According to PBE0-D3(BJ), gaseous Hf(NH2)(NMe2)3 has a shortest Hf-N distance (centre to ligand) of 2.031 Å, a longest Hf-N distance (centre to ligand) of 2.049 Å, an intrinsic atomic orbital charge on the central Hf of 1.39 e and a Bader charge on the central Hf of 2.46 e.
According to ωB97X-D3(BJ), gaseous Hf(NEtMe)3⁺ (singlet, rearranged, cation of: tris(ethylmethylamido)hafnium) has a shortest Hf-N distance of 1.985 Å.